Calculated properties

[finite-field PBEsol] H-terminated Si(100)-(2×1) (one H per dimer atom), those unreacted Si-H bonds that were held in place (6 per cell) around the step Si-H* + HfBr4 → Si-HfBr3* + HBr, 1.2 nm² surface cell (remark: not checked against measurements; each bond is taken as a local mode): total IR int. of their str. modes (before step, out-of-plane E-field) = 82 km/mol
[HSE06 hybrid DFT] HfSiO4 (I41/amd), La on Hf's site next to Si on Hf's site, in its lowest form at each charge (remark: the supercell may bias an open shell's anisotropy; not checked against measurements): thermodynamic transition level ε(-1/-2) relative to the valence band maximum at a hydrostatic volumetric strain of -1.5% = 5.689 eV, thermodynamic transition level ε(-1/-2) relative to the valence band maximum at a hydrostatic volumetric strain of +1.5% = 5.153 eV, ε(-1/-2) − E_VBM at +2% biaxial (001) strain = 4.936 eV, thermodynamic transition level (-1/-2) relative to the valence band maximum, uniaxial stress along [100] giving -1% strain, energetically preferred orientation = 5.654 eV, thermodynamic transition level (-1/-2) relative to the valence band maximum, uniaxial stress along [100] giving +1% strain, energetically preferred orientation = 5.412 eV